Computed values

SrCaY2Co2Ru2Si4 [P4mm] by a learned potential, on slabs that it relaxed and DFT didn't => ⟨γ⟩_Wulff (MLIP-relaxed slabs, not DFT-relaxed) 0.89 J/m2, relative area of the predominant {hkl} family on the equilibrium crystal shape (ECS), from MLIP-optimized slabs without DFT reoptimization 63 %, flatness of the equilibrium crystal shape from slabs relaxed with a machine-learning potential rather than DFT 3.37, elongation of the Wulff construction from slabs optimized with a machine learning interatomic potential but not with DFT 1, Wulff particle sphericity Ψ (surface slabs relaxed by a machine-learning force field, not DFT) 0.72
Be3Hg2Si5As10 [I-4, tetragonal], (310) surface by r2SCAN+rVV10 => surface energy σ 0.89 J/m2
A15 Nb3Ge [Pm-3n, cubic] by r2SCAN (remark: the magnetic order is undecided) => magnetic moment 0.13 μB/atom
RuTeSe [P213] by r2SCAN+rVV10 => weighted surface energy of the Wulff shape 1.32 J/m2, flatness of the equilibrium crystal habit 1, elongation of the Wulff shape 1, Wulff shape sphericity Ψ 0.92, formation energy of a 5-nanometer particle -0.257 eV/atom